With PBEsol on r2SCAN geometries, we obtain for Ag migration by the vacancy mechanism in MoSi2 (I4/mmm) (on Si's site, paired with a vacancy of Si) (remark: not checked against measurements; activation energies built on it missed their lab check) a migration barrier (within the (001) plane) of 0.64 eV, a upper bound on the migration barrier (in all three dimensions) of 1.77 eV and a top of the highest hop in which the guest moves (above the lowest guest-vacancy pair) of 0.15 eV. With DFT-r2SCAN, we obtain for Ru(i) migration in hexagonal GaN (path: the lowest for long-range travel within one plane, charge +2) (remark: a change of spin could lower the barrier; not checked against measurements) a migration barrier of 2.35 eV, a migration volume (positive if pressure raises the barrier) of 8.1 Å³, a slope of the migration barrier with tensile biaxial strain in the (001) plane of -39 meV/%, a slope of the migration barrier with tensile strain under uniaxial stress along [100] (minimum over orientations) of -37 meV/% and a slope of the migration barrier with tensile strain under uniaxial stress along [100] (maximum over orientations) of 34 meV/%. With DFT-r2SCAN, we obtain for diffusion of the Al self-interstitial along the coincidence interface of RhAl(110) with O-terminated α-quartz SiO2(0001) (lattices matched 10:6 by surface cells, in-plane rotation 0°, SiO2 lattice strained to fit by 0.9% and -1.1%) (remark: this method missed its lab check; an idealized interface; may depend on the cell's width) a migration barrier (along [001]) of 1.92 eV, a migration barrier (along [1-10]) of 2.35 eV, a migration barrier in the easiest direction minus the bulk's of 1.73 eV and a migration barrier in the easiest direction minus the bulk's, plus the segregation energy of -8.66 eV. Calculations on diffusion of the pair of substitutional Cu and a vacancy on Ti sites along the Σ5 (310)[001] symmetric tilt grain boundary in rock-salt TiN with DFT-r2SCAN (remark: not checked against measurements) yield a migration barrier (along [001]) of 3.00 eV, a migration barrier (along [1-30]) of 3.07 eV, a migration barrier in the easiest direction minus the bulk's of 0.09 eV and a migration barrier in the easiest direction minus the bulk's, plus the segregation energy of -1.45 eV. With DFT-PBEsol, we obtain for the Si adatom on Si-terminated C49 TiSi2(021) (ideal cut) (remark: the same calculation in r2SCAN missed its lab check on pure metals' adatoms; another, rearranged cut of this plane is lower; this ideal face wouldn't be stable in equilibrium) a migration barrier (along [100]) of 0.24 eV and a migration barrier counted from the lowest metastable state on its path (along [100]) of 0.12 eV. Calculations on P(i) migration in bromellite (BeO) (path: the lowest for long-range travel, charge -1) with DFT-PBEsol (remark: not checked against measurements) yield a migration barrier of 0.98 eV. Calculations on a vacancy on the Al sublattice at the Al-terminated (112) facet of D0_22-ordered Al3Hf (surface reconstructed within the as-cleaved cell, lowest-energy structure found) with DFT-r2SCAN (remark: this method missed its lab check on pure metals' adatoms; its lowest form is Hf vacancy plus Hf on Al's site) yield a migration barrier (along [11-1]) of 1.94 eV, an activation energy of diffusion, formation plus migration (along [11-1], stoichiometric crystal at 300 °C) of 2.99 eV, a migration barrier counted from the lowest metastable state on its path (along [11-1]) of 1.61 eV, a migration barrier (across [11-1]) of 0.85 eV, an activation energy of diffusion, formation plus migration (across [11-1], stoichiometric crystal at 300 °C) of 1.90 eV and a migration barrier counted from the lowest metastable state on its path (across [11-1]) of 0.52 eV. Calculations on an aluminum monovacancy in RhAl (Pm-3m, No. 221) with DFT-PBEsol (remark: the same calculation in r2SCAN missed its lab check on diffusion in compounds) yield a migration barrier of 2.13 eV and an activation energy of diffusion, formation plus migration (stoichiometric crystal at 300 °C) of 3.07 eV. Calculations on diffusion of the Ir vacancy in bulk IrAl with DFT-r2SCAN (remark: this method missed its lab check) yield a migration barrier of 4.77 eV. With DFT-PBEsol, we obtain for La migration by the interstitial mechanism in bixbyite In2O3 (Ia-3) (path: the lowest for long-range travel, charge +3) (remark: not checked against measurements) a migration barrier of 2.09 eV, a migration volume (positive if pressure raises the barrier) of 10.2 Å³, a slope of the migration barrier with tensile biaxial strain in the (001) plane (minimum over orientations) of -181 meV/%, a slope of the migration barrier with tensile biaxial strain in the (001) plane (maximum over orientations) of -27 meV/%, a slope of the migration barrier with tensile strain under uniaxial stress along [110] (minimum over orientations) of -95 meV/% and a slope of the migration barrier with tensile strain under uniaxial stress along [110] (maximum over orientations) of 44 meV/%. Calculations on tungsten diffusion via vacancies in Nb (Im-3m, No. 229) (substitutional on the Nb site, paired with V_Nb) with DFT-r2SCAN (remark: not checked against measurements) yield a migration barrier (in all three dimensions) of 1.47 eV, a top of the highest hop in which the guest moves (above the lowest guest-vacancy pair) of 1.47 eV and a solute-vacancy binding energy (positive if they attract) of 0.09 eV. With optB86b-vdW on r2SCAN geometries, we obtain for Sn migration by the vacancy mechanism in TiAlN2 (I41/amd) (an ordered alloy, on N's site, paired with a vacancy of N) (remark: not checked against measurements; activation energies built on it missed their lab check) a migration barrier (along [010]) of 3.57 eV, a upper bound on the migration barrier (in all three dimensions) of 3.57 eV and a top of the highest hop in which the guest moves (above the lowest guest-vacancy pair) of 2.13 eV.